Simulation summary

Task: estimate the DFT-HSE06 result for tetragonal (P42/nmc) ZrO2 with Y on 12.5% of the cation sites and compensating vacancies on 3.12% of the O sites, with the dopants filling adjacent cation planes in turn, normal to the polar phase's a axis (stress-free, Zr28Y4O62 cell) (remark: the same calculation in r2SCAN+rVV10 missed its lab check; the tetragonal cell is distorted, and is tetragonal only on average).
Answer: direction-averaged clamped-strain static permittivity 35.5, lowest principal static dielectric constant at constant strain 23.7, intermediate principal value of the clamped static dielectric tensor 33.9 and highest principal static relative permittivity at constant strain 48.8

Task: estimate the DFT-HSE06 result for Ni-doped, O-deficient tetragonal Hf₀.₅Zr₀.₅O₂ (P42/nmc) with Ni on 6.25% of cation sites and compensating vacancies on 3.12% of O sites (zero external stress, random alloy modelled by one Hf₁₅Zr₁₅Ni₂O₆₂ SQS) (remark: the same calculation in r2SCAN+rVV10 missed its lab check; the tetragonal cell is distorted, and is tetragonal only on average).
Answer: direction-averaged clamped-strain static permittivity 30.4, lowest principal static dielectric constant at constant strain 19.5, intermediate principal value of the clamped static dielectric tensor 29.4 and highest principal static relative permittivity at constant strain 42.3

Task: estimate the r2SCAN+rVV10 result for polar orthorhombic (Pca21) HfO₂ with Al on 12.5% of the cation sites and compensating vacancies on 3.12% of the O sites ((001) film, equibiaxial strain +2%, one SQS realization, cell contents Hf₂₈Al₄O₆₂) (remark: not checked against measurements; a more distorted form of the stress-free polar phase is lower).
Answer: direction-averaged clamped-strain static permittivity 25.0, ε⊥ (static, normal to the film plane, fixed strain) 28.0, mean optical dielectric constant 4.47, static dielectric tensor component ε11 at fixed strain, with 1 along the long axis a 19.9, ε22^S (static) 27.0 and κ along the polar axis c (static, fixed strain) 28.0

Task: estimate the DFT (LDA) result for La-doped, O-deficient tetragonal ZrO₂ (P42/nmc) with La on 6.25% of cation sites and compensating vacancies on 1.56% of O sites (zero external stress, random alloy modelled by one Zr₃₀La₂O₆₃ SQS) (remark: the same calculation in r2SCAN+rVV10 missed its lab check).
Answer: direction-averaged clamped-strain static permittivity 40.9, lowest principal static dielectric constant at constant strain 23.0, intermediate principal value of the clamped static dielectric tensor 45.9 and highest principal static relative permittivity at constant strain 53.8

Q: What does r2SCAN+rVV10 give for HfO₂ (Pca2₁) doped with Ce at 6.25% of the cation sublattice ((001) film, equibiaxial strain 0%, one SQS realization, cell contents Hf₃₀Ce₂O₆₄) (remark: not checked against measurements)?
A: The direction-averaged clamped-strain static permittivity is 22.1, the ε⊥ (static, normal to the film plane, fixed strain) is 22.9, the mean optical dielectric constant is 4.88, the static dielectric tensor component ε11 at fixed strain, with 1 along the long axis a is 19.7, the ε22^S (static) is 23.9 and the κ along the polar axis c (static, fixed strain) is 22.9.

Task: estimate the DFT (LDA) result for polar orthorhombic (Pca21) HfO2 with Cr on 18.8% of the cation sites and compensating vacancies on 4.69% of the O sites (stress-free, one quasi-random Hf26Cr6O61 cell).
Answer: direction-averaged clamped-strain static permittivity 21.5, static dielectric tensor component ε11 at fixed strain, with 1 along the long axis a 19.7, ε22^S (static) 22.6 and κ along the polar axis c (static, fixed strain) 22.1

Task: estimate the DFT-PBEsol result for a (101) superlattice of rutile TiO2 and GeO2 (2 and 1 cation planes in turn, stress-free, space group P21/c, the ideal rutile cell's axes, single domain at 0 K and fixed strain) (remark: the same calculation in r2SCAN+rVV10 missed its lab check; undoped rutile TiO2 comes out much too soft).
Answer: mean static dielectric constant ε0 39.9, static permittivity ε⊥ perpendicular to the layers 37.6, total (electronic + ionic) dielectric constant along a 34.9, static permittivity εb 47.3 and c-axis static dielectric constant 37.5

Task: estimate the r2SCAN+rVV10 result for Ca-doped, O-deficient tetragonal ZrO₂ (P42/nmc) with Ca on 9.38% of cation sites and compensating vacancies on 4.69% of O sites (zero external stress, random alloy modelled by one Zr₂₉Ca₃O₆₁ SQS) (remark: this method missed its lab check).
Answer: direction-averaged clamped-strain static permittivity 34.9, lowest principal static dielectric constant at constant strain 27.0, intermediate principal value of the clamped static dielectric tensor 34.7 and highest principal static relative permittivity at constant strain 43.1

Task: estimate the DFT-r2SCAN result for tetragonal (P42/nmc) Hf0.5Zr0.5O2 with Al on 3.12% of the cation sites and Ta on 3.12% of the cation sites (stress-free, one quasi-random Hf15Zr15AlTaO64 cell) (remark: the same calculation in r2SCAN+rVV10 missed its lab check; the tetragonal cell is distorted, and is tetragonal only on average; the cell is held, and may deform if free; functionals disagree widely).
Answer: direction-averaged clamped-strain static permittivity 45.8, lowest principal static dielectric constant at constant strain 18.3, intermediate principal value of the clamped static dielectric tensor 50.4 and highest principal static relative permittivity at constant strain 68.6

Task: estimate the DFT (LDA) result for monoclinic (P21/c) ZrO2 with Ce on 12.5% of the cation sites (stress-free, one quasi-random Zr28Ce4O64 cell).
Answer: direction-averaged clamped-strain static permittivity 21.0, lowest principal static dielectric constant at constant strain 17.8, intermediate principal value of the clamped static dielectric tensor 21.6 and highest principal static relative permittivity at constant strain 23.7

Q: What does DFT-PBEsol give for TiO₂ in the anatase structure ((100) film at +1% biaxial strain, space group Imma, the ideal anatase cell's axes, single domain at 0 K and fixed strain) (remark: the same calculation in r2SCAN+rVV10 missed its lab check)?
A: The mean static dielectric constant ε0 is 55.3, the static relative permittivity along the film normal is 56.7, the total (electronic + ionic) dielectric constant along a is 56.7, the static permittivity εb is 78.9 and the c-axis static dielectric constant is 30.4.

Task: estimate the DFT (LDA) result for Ti-site co-substituted SrTiO₃ perovskite (1 Al + 1 Ta, 8-f.u. cell) (stress-free Pm cell, most stable ordering found, pseudocubic frame with a ≤ b ≤ c, single-domain state at 0 K, strain held fixed) (remark: the same calculation in r2SCAN+rVV10 missed its lab check; functionals disagree over twofold along one direction; the cell is polar, so this may be a frozen ferroelectric's response; omits the quantum motion that keeps real SrTiO3 non-polar).
Answer: mean static dielectric constant ε0 157, total (electronic + ionic) dielectric constant along a 141, static permittivity εb 146 and c-axis static dielectric constant 184

Task: estimate the r2SCAN+rVV10 result for P21/c ZrO₂ with 18.8% of the cations replaced by Bi, charge-balanced by O vacancies at 4.69% site concentration (zero external stress, random alloy modelled by one Zr₂₆Bi₆O₆₁ SQS).
Answer: direction-averaged clamped-strain static permittivity 22.1, lowest principal static dielectric constant at constant strain 18.9, intermediate principal value of the clamped static dielectric tensor 23.5 and highest principal static relative permittivity at constant strain 24.0

Task: estimate the DFT (LDA) result for the P21/c phase of HfO₂ (in-plane lattice fixed to the polar phase's (111) plane at -3% biaxial strain, most stable orientation of this phase) (remark: not checked against measurements; the monoclinic phase is strongly distorted).
Answer: direction-averaged clamped-strain static permittivity 19.2, out-of-plane static dielectric constant at constant strain, long axis about 55° and twofold axis about 55° off the film normal, the normal lying in its acute angle 18.7, mean optical dielectric constant 4.98, lowest principal static dielectric constant at constant strain 15.1, intermediate principal value of the clamped static dielectric tensor 18.5 and highest principal static relative permittivity at constant strain 23.9

Q: What does DFT (LDA) give for tetragonal (P42/nmc) HfO2 with Ba on 3.12% of the cation sites and compensating vacancies on 1.56% of the O sites (clamped to the polar phase's (001) plane at -1% biaxial strain, in its own lowest orientation, one quasi-random Hf31BaO63 cell) (remark: the same calculation in r2SCAN+rVV10 missed its lab check; the tetragonal cell is distorted, and is tetragonal only on average)?
A: The direction-averaged clamped-strain static permittivity is 31.2, the static permittivity normal to the film at fixed strain, with its fourfold axis in the film's plane is 30.2, the lowest principal static dielectric constant at constant strain is 25.5, the intermediate principal value of the clamped static dielectric tensor is 27.9 and the highest principal static relative permittivity at constant strain is 40.0.

Task: estimate the r2SCAN+rVV10 result for N-substituted t-phase ZrO₂ (space group P42/nmc), 3.12% of anion sites N, 1.56% of O sites vacant for charge compensation (lattice-matched to the (001) plane of the polar phase at +2% biaxial strain, in its own lowest-energy orientation, Zr₃₂O₆₁N₂ supercell) (remark: this method missed its lab check; the tetragonal cell is distorted, and is tetragonal only on average).
Answer: direction-averaged clamped-strain static permittivity 19.1, static permittivity normal to the film at fixed strain, with its fourfold axis in the film's plane 20.8, lowest principal static dielectric constant at constant strain 15.2, intermediate principal value of the clamped static dielectric tensor 20.6 and highest principal static relative permittivity at constant strain 21.4